Calculated properties

[r2SCAN+SOC] ZrWN2 (P-6m2): calculated band gap = 0.00 eV